Simulation summary

Formula & System & Theory & Remark & Result \\
\hline
reaction ZrCpCl2* → ZrCl2* + (Cp)* on Si-terminated ZrSi2(021) (axes c < a < b) & - & optB88-vdW//rev-vdW-DF2 & the same calculation in rev-vdW-DF2 missed its lab check; close to its periodic image, so may depend on the cell's size; the barrier may be too low, as DFT didn't follow the whole path; a much lower path may exist & intrinsic activation energy of the surface step, from the adsorbed reactant 2.01 eV \\
the reaction CCHCHCHCCHCHC* → CCHCHCHC* + CHCHC* on Rh(111) precovered with 3.0 I per nm² & 1.01 nm² cell & optB88-vdW//rev-vdW-DF2 & the same calculation in rev-vdW-DF2 missed its lab check on clean surfaces' barriers & intrinsic activation energy of the surface step, from the adsorbed reactant 1.11 eV; Ea,rev (from separately adsorbed products) 1.48 eV; transition-state energy relative to that on the clean surface, both referenced to the gas phase 0.61 eV \\
NH₂* → NH* + H* on Mo(110) at a NH precoverage of 12.5 nm⁻² & surface cell area 1.12 nm² & rev-vdW-DF2 & this method missed its lab check on clean surfaces' barriers; the barrier may be too high, as the path starts above the reactants' lowest state & intrinsic activation energy of the surface step, from the adsorbed reactant 1.04 eV; transition-state energy relative to that on the clean surface, both referenced to the gas phase 1.15 eV \\
cyclo[CH(SiH)CHCHCHCH]* → cyclo[CH(Si)CHCHCHCH]* + H* on Co/Si-terminated CoSi₂(110) & - & r2SCAN+rVV10//rev-vdW-DF2 & the same calculation in rev-vdW-DF2 missed its lab check; the saddle has no imaginary mode on a rigid slab & intrinsic activation energy of the surface step, from the adsorbed reactant 0.50 eV \\
ligand detachment from adsorbed Ir(cyclo[C(CHCH₃)CHCHCHCH])(cod) to form Ir(cod)* and cyclo[C(CHCH₃)CHCHCHCH]* on Ir(211) & cod: 1,5-cyclooctadiene & RPBE//rev-vdW-DF2 & the barrier may be far too high, as the path may not begin at the reactant's lowest pose & intrinsic activation energy of the surface step, from the adsorbed reactant 0.77 eV \\
Al(CH₃)ClI(a) → AlClI(a) + CH₃(a), θ-CuAl₂(001), Al termination & - & r2SCAN+rVV10//rev-vdW-DF2 & the same calculation in rev-vdW-DF2 missed its lab check & intrinsic activation energy of the surface step, from the adsorbed reactant 0.59 eV; energy of the activated complex relative to the reactant in the gas phase -1.21 eV \\
reaction Ta(NH2)Cp(CO)* → Ta(NH2)(Cp)* + CO* on N-terminated ε-TaN(10-11) & - & rev-vdW-DF2 & this method missed its lab check & intrinsic activation energy of the surface step, from the adsorbed reactant 1.66 eV \\
splitting of CH₂N(CH₂)CHC(CH₂)O* into co-products CH₂NCHC(CH₂)O* and CH₂* on the (111) face of copper & - & RPBE//rev-vdW-DF2 & - & intrinsic activation energy of the surface step, from the adsorbed reactant 1.60 eV \\
the reaction CH2* → CH* + H* on Al-terminated RuAl(100) & - & rev-vdW-DF2 & this method missed its lab check & intrinsic activation energy of the surface step, from the adsorbed reactant 1.45 eV \\
the reaction SiHBr3* → SiHBr2* + Br* on Si-terminated Mo3Si(110) & - & RPBE//rev-vdW-DF2 & it probably has a faster way to split; DFT didn't follow the whole path; the reactant is unbound in this method, so this means little; the top lies below the separated reactants or products & intrinsic activation energy of the surface step, from the adsorbed reactant -0.07 eV \\
SiHN(CH₃)₂* → N(CH₃)₂* + SiH* reaction on silicon-terminated PtSi(011) (axes b < a < c) & - & optB88-vdW//rev-vdW-DF2 & the same calculation in rev-vdW-DF2 missed its lab check & intrinsic activation energy of the surface step, from the adsorbed reactant 0.52 eV \\
reaction Ru(Me-amd)2(CO)* → Ru(Me-amd)2* + CO* on Ru(10-11) & Me-amd: N,N'-dimethylacetamidinate & r2SCAN+rVV10//rev-vdW-DF2 & the same calculation in rev-vdW-DF2 missed its lab check & intrinsic activation energy of the surface step, from the adsorbed reactant 0.25 eV \\
reaction Mo(CH3C(CH2)(CH3)N)* → Mo* + CH3C(CH2)(CH3)N* on Mo/N-terminated β-Mo2N(001) & - & r2SCAN+rVV10//rev-vdW-DF2 & the same calculation in rev-vdW-DF2 missed its lab check; the barrier may be too low, as DFT didn't follow the whole path & intrinsic activation energy of the surface step, from the adsorbed reactant 1.08 eV \\
dissociation of adsorbed SiI₃ into adsorbed SiI₂ and an adsorbed I atom on Si-terminated IrSi(011) (axes b < a < c) & - & optB88-vdW//rev-vdW-DF2 & the same calculation in rev-vdW-DF2 missed its lab check; the saddle has no imaginary mode on a rigid slab; the top lies below the separated reactants or products & intrinsic activation energy of the surface step, from the adsorbed reactant -0.01 eV \\
the reaction cyclo[CCHCHCHCHCH]* → cyclo[CCCHCHCHCH]* + H* on Si-terminated C54-TiSi2(111) & - & RPBE//rev-vdW-DF2 & - & intrinsic activation energy of the surface step, from the adsorbed reactant 1.28 eV \\
the reaction CH2NH* → CHNH* + H* on Al/Rh-terminated RhAl(110) & - & optB88-vdW//rev-vdW-DF2 & the same calculation in rev-vdW-DF2 missed its lab check & intrinsic activation energy of the surface step, from the adsorbed reactant 0.42 eV; energy of the activated complex relative to the reactant in the gas phase -0.91 eV \\